adsorbate-free Si(100)-p(2×2), buckled dimers, etch step COF2(g) → COF (on 2 Si) + F (on 1 Si) (COF2 breaking its C-F bond), surface area of 1.18 nm² per cell | RPBE//r2SCAN+rVV10 (remark: not checked against measurements; the adsorbed state is a chemically bound adduct; the path starts from an adduct) | binding energy of the reactant on the surface before reaction (negative if bound): -0.77 eV
amorphous InGaZnO_x (In/Ga/Zn molar ratio 1/3/6), O atom (neighbours Ga at 1.96 Å (which has 4 O), Ga at 1.98 Å (4 O), Zn at 1.98 Å (4 O), Zn at 2.24 Å (4 O); 2.81 Å from the defect) at an O vacancy (charge +2; the missing O was bonded to 2 Ga and 2 Zn; nearest metals Zn at 2.1 Å, Ga at 2.5 Å, Zn at 2.5 Å, Ga at 3.3 Å and Ga at 3.3 Å), 1 eV line broadening, absolute energy scale set by the measured peak of ZnO | LAK with a full core hole on r2SCAN geometries (remark: such values missed their lab check; a learned potential made the glass; includes a lasting rearrangement of the glass) | rising-edge energy at 0.25 Mb in the O K-edge absorption spectrum: 532.30 eV | E$_{centroid}$ (O K-edge XAS, 528–548 eV): 538.45 eV | photon energy of the 1st of 3 absorption maxima at the oxygen K edge: 534.0 eV | energy position of oxygen K-edge XANES peak 2 of 3: 537.5 eV | O K-edge photoabsorption peak location (no. 3 of 3): 545.5 eV
manganese at a Σ7 (321)[$\bar{1}$11] symmetrical tilt grain boundary in face-centered cubic copper, replacing Cu, 4.18 solute atoms per nm² | r2SCAN + Landauer transport (remark: this method missed its lab check on pure metals' clean boundaries; the solute changed the boundary's structure; the functionals differ widely on the added resistance; what a magnetic solute adds depends strongly on the functional; may not be converged) | RA_doped − RA_clean: 0.049 fΩ m² | RA product: 0.206 fΩ m² | average electron reflection coefficient: 19.1 % | G/A (Landauer): 0.9261 ×10¹⁵ S/m²
Al–I bond scission in adsorbed Al(N(CH$_{3}$)$_{2}$)I on Al-terminated D023-ZrAl$_{3}$(110), giving Al(N(CH$_{3}$)$_{2}$)* + I* | optB88-vdW//rev-vdW-DF2 (remark: this method puts whole depositions too far uphill) | reaction energy with each species adsorbed separately: 0.36 eV
beta-Ga2O3 [C2/m], Fe on Ga's site next to Mg on Ga's site, charge -1, spin 5/2, on the Ga site with 6 O at a mean 2.00 Å and the Ga site with 6 O at a mean 2.00 Å, about C1 symmetry | HSE06 | total spin-up minus spin-down population of the Fe atoms: 4.30 electrons | total spin-up minus spin-down population of the Ga atoms: 0.04 electrons | total spin-up minus spin-down population of the Mg atoms: 0.00 electrons | total spin-up minus spin-down population of the O atoms: 0.67 electrons
polar orthorhombic (Pca21) Hf0.25Zr0.75O2 with Si on 3.12% of the cation sites, stress-free, one quasi-random Zr24Hf7SiO64 cell, uniform polarization reversal through the tetragonal structure | r2SCAN+rVV10 (remark: not checked against measurements) | ferroelectric switching barrier: 15.2 meV per formula unit | ΔE(reversed − initial), same dopant site occupancy: -0.4 meV per formula unit | spontaneous polarisation along c, taken as half the switched charge: 47.9 μC/cm2
InGaAs$_{2}$, gallium recoil atom, ZB with CuAu ordering, 4 As nearest neighbours, 144-atom cell, 0 K, PKA direction [-0.61 -1 0.69], 12° off the nearest-neighbour bond, straight-line miss distance 0.5 Å at the As atom 2.4 Å ahead, single run at 15.7 eV | r²SCAN (remark: not checked against measurements) | stored energy of the relaxed damage: 5.38 eV
α-cristobalite SiO$_{2}$(101) slab with 4.9 single Si–OH groups per square nanometer of surface, reaction O-H* + InMe2(dmp) → O-InMe(dmp)* + CH4 (first ligand exchange; dmp = 3-dimethylaminopropyl), in-plane supercell area of 1.63 nm² | transition-state theory on r2SCAN+rVV10 (remark: this method missed its lab check on barriers) | log10(k$_{f}$/s⁻¹) at 100 °C starting from the adsorbed pre-reaction complex: 5.8 | log10(k$_{f}$/s⁻¹) at 200 °C starting from the adsorbed pre-reaction complex: 7.4 | log10(k$_{f}$/s⁻¹) at 300 °C starting from the adsorbed pre-reaction complex: 8.4 | log10(k$_{f}$/s⁻¹) at 400 °C starting from the adsorbed pre-reaction complex: 9.2
otherwise clean Si$_{0.5}$Ge$_{0.5}$(001)-(2×1) strained to the Si lattice constant (−2.0%), reaction GaCH3* → Ga* + CH3* (decomposition of an adsorbed fragment; the group's CH3 moves to a surface Ge atom that is bonded to its site) bridging neighbouring atoms of two dimers in one row (Si and Si), A = 2.36 nm² per surface cell | r2SCAN+rVV10 (remark: not checked against measurements; one random arrangement of the alloy; the reference surface relaxed to a lower form) | reaction energy ΔE: -0.54 eV
cubic indium phosphide [F$\bar{4}$3m], N substituting for P next to P on the In site, in the q = 0 charge state | r²SCAN | Bader charge on a single P atom at 1.5 Å from the defect centre: 0.12 e | In Bader charge averaged over 3 atoms located 2.9 Å from the center of the defect: 1.00 e | P Bader charge averaged over 3 atoms located 3.2 Å from the center of the defect: -0.60 e | In Bader charge averaged over 5 atoms located 4.3 Å from the center of the defect: 0.82 e | P Bader charge averaged over 3 atoms located 5.1 Å from the center of the defect: -0.83 e
H/Co(0001) with 19.0 H atoms nm⁻² adsorbed on the originally clean surface, surface area of 0.63 nm² per cell | RPBE//r2SCAN+rVV10 (remark: r2SCAN+rVV10 missed its lab check on level shifts) | surface work function: 4.71 eV | change in work function from the unmodified surface: -0.12 eV
Ti-O bond-breaking step in wet etching of TiO$_{2}$ (modeled by the Ti(OH)$_{3}$-OTi(OH)$_{3}$ cluster) by liquid water, +6 explicit H2O, pure H2O, hydrolysis | ωB97M-V/C-PCM//B3LYP-D4 (remark: this method missed its lab check; the change with temperature is unreliable; the metal has fewer neighbors than in many solids, so may react far more easily than its film; the metal may hold too few waters; ωB97M-V's barriers on metals are below measured ones; forms with a further bridge, which can be much lower, were left out) | common logarithm of the transition-state theory (TST) rate per bond per second in pure water at 80 °C: 6.4 | common logarithm of the transition-state theory (TST) rate per bond per second in pure water at 160 °C: 5.6
amorphous Ga-Zn mixed oxide with a molar Ga-to-Zn ratio of 1:1, Ga atom (bonded to 4 O; 3.85 Å from the defect) at interstitial H (charge -1; as a hydroxyl; nearest metals Zn at 2.2 Å, Ga at 2.5 Å, Zn at 2.5 Å, Zn at 2.7 Å and Ga at 3.0 Å) | r²SCAN (remark: not checked against measurements; a learned potential made the glass; metals trap two of the electrons; without the cell's charged background, about 0.2 eV higher per unit of positive charge; with the core hole its sign may differ) | Ga 1s binding energy shift in the initial-state approximation, relative to the Ga mean in the pristine film: -0.12 eV | initial-state gallium 1s core-electron binding energy minus that of the same atom without the defect: -0.20 eV
CdSe (cadmium selenide) [P6$_{3}$mc], WZ, (0001)[1$\bar{1}$00] shear loading, other σ$_{ij}$ = 0 | r²SCAN | volumetric strain at a shear strain of 21%: -2.3 % | volumetric strain at a shear strain of 24.5%: -3.3 % | volumetric strain at a shear strain of 28%: -4.5 % | volumetric strain at a shear strain of 31.5%: -5.7 % | volumetric strain at a shear strain of 35%: -6.9 %
LiF (lithium fluoride) [Fm$\bar{3}$m], under uniaxial tension along [110], all other stress components relaxed | GGA-PBEsol (remark: not checked against measurements; in r2SCAN an instability sets in before the peak) | ε$_{eng}$ at peak tensile stress: 27.5 %
substitutional Re on the Ni site in amorphous Ni$_{50}$Zr$_{50}$, site-averaged | PBEsol on r2SCAN geometries (remark: not checked against measurements; a learned potential made the glass; only 1 site gave a value; sites were chosen for an easy hop of the host's atom) | solute–vacancy binding energy for an adjacent Ni vacancy (positive = attraction): -0.22 eV | E$_{m}$ (hop into adjacent Ni vacancy): 0.66 eV